Simulation summary

compound; case; functional; remark; thermodynamic threshold energy at 0 K [eV]
gas-phase dissociative ionization e⁻ + Ge(vinyl) → Ge + C2H3⁺ + 2 e⁻; -; PBE0-D3(BJ)//ωB97X-D3(BJ); "not checked against measurements; an atom's spin-orbit lowering may be too small"; 11.71
gas-phase EI fragmentation pathway WOF4(AsH3) + e⁻ → [WOF4]⁺ + AsH3 + 2e⁻; -; PBE0-D3(BJ)//ωB97X-D3(BJ); not checked against measurements; 13.05
the gas-phase dissociative electron attachment e⁻ + SiMe3(NMe2) → SiMe2(NMe2) + CH3⁻; -; r²SCAN-D4//ωB97X-D3(BJ); not checked against measurements; 3.65
gas-phase dissociative ionization e⁻ + InH3(py) → InH2(py)⁺ + H + 2 e⁻; py: pyridine; r²SCAN-D4//ωB97X-D3(BJ); not checked against measurements; 8.32
gas-phase dissociative ionization e⁻ + BCl2(NHMe) → BCl(NHMe)⁺ + Cl + 2 e⁻; -; r²SCAN-D4//ωB97X-D3(BJ); not checked against measurements; 11.79
the gas-phase dissociative ionization e⁻ + GeCl2(NH3) → GeCl(NH3)⁺ + Cl + 2 e⁻; -; r²SCAN-D4//ωB97X-D3(BJ); not checked against measurements; 10.53
dissociative electron attachment to gas-phase C2HF3 yielding H⁻ and C2F3; parent molecule: trifluoroethylene; r²SCAN-D4//ωB97X-D3(BJ); not checked against measurements; 4.11
electron-attachment-induced dissociation of gaseous CoBr into Co⁻ and a neutral bromine atom; -; CCSD(T)//ωB97X-D3(BJ); not checked against measurements; 2.44
gas-phase dissociative electron attachment e⁻ + Zr(NMe2)2(OH) → Zr(NMe2)2 + OH⁻; -; r²SCAN-D4//ωB97X-D3(BJ); "not checked against measurements; a ground state's spin is unsure"; 3.90
gas-phase dissociative electron attachment e⁻ + AcOMe → CH3OC(O)CH2⁻ + H; parent molecule: methyl acetate; r²SCAN-D4//ωB97X-D3(BJ); not checked against measurements; 2.46
the gas-phase dissociative ionization e⁻ + TeCl(NMe2) → Te(NMe2)⁺ + Cl + 2 e⁻; -; CCSD(T)//ωB97X-D3(BJ); not checked against measurements; 10.08
dissociative ionization of gas-phase CF3COF by electron impact to give CF2CFO⁺ + F + 2e⁻; parent molecule: trifluoroacetyl fluoride; ωB97M-V//ωB97X-D3(BJ); -; 14.44
gas-phase ion-pair formation e⁻ + InH(OiPr) → In(OiPr)⁺ + H⁻ + e⁻; -; CCSD(T)//ωB97X-D3(BJ); not checked against measurements; 8.43
the gas-phase dissociative electron attachment e⁻ + C5F10O → CF3CFC(O)CF3⁻ + CF3; parent molecule: perfluoro(3-methyl-2-butanone); PBE0-D3(BJ)//ωB97X-D3(BJ); not checked against measurements; -0.07
Br-loss channel forming SiHF⁻ in DEA to gaseous SiHFBr; -; B2GP-PLYP-D3(BJ)//ωB97X-D3(BJ); not checked against measurements; 2.03
gas-phase dissociative electron attachment e⁻ + SeMe(SMe) → Se(SMe)⁻ + CH3; -; B2GP-PLYP-D3(BJ)//ωB97X-D3(BJ); not checked against measurements; 0.44
gas-phase dissociative electron attachment e⁻ + Ge(OH)(OtBu) → Ge(OH) + OtBu⁻; -; B2GP-PLYP-D3(BJ)//ωB97X-D3(BJ); not checked against measurements; 2.31
gas-phase dissociative electron attachment e⁻ + InH(NEt2) → InH + NEt2⁻; -; CCSD(T)//ωB97X-D3(BJ); not checked against measurements; 0.37
gas-phase dissociative electron attachment e⁻ + Ti(OEt)3 → Ti(OEt)2 + OEt⁻; -; PBE0-D3(BJ)//ωB97X-D3(BJ); not checked against measurements; 2.98
the gas-phase dissociative ionization e⁻ + La(iPr-fmd) → La + iPr-fmd⁺ (rearranged) + 2 e⁻; iPr-fmd: N,N'-diisopropylformamidinato; ωB97M-V//ωB97X-D3(BJ); "not checked against measurements; a ground state's spin is unsure; an atom's spin-orbit lowering may be too small"; 10.12
gas-phase dissociative electron attachment e⁻ + CoCp(NH3) → CoCp⁻ + NH3; -; ωB97M-V//ωB97X-D3(BJ); "not checked against measurements; a structure keeps a stray imaginary mode"; 0.63
gas-phase EI fragmentation pathway GeH2(OH)2 + e⁻ → [GeH2(OH)]⁺ + OH + 2e⁻; -; ωB97M-V//ωB97X-D3(BJ); not checked against measurements; 11.89
gas-phase dissociative ionization e⁻ + BH2Ph → BHPh⁺ + H + 2 e⁻; -; CCSD(T)//ωB97X-D3(BJ); not checked against measurements; 11.01
electron-induced dipolar dissociation of gaseous RuOCl3 into Cl⁻ and RuOCl2⁺; -; PBE0-D3(BJ)//ωB97X-D3(BJ); not checked against measurements; 8.63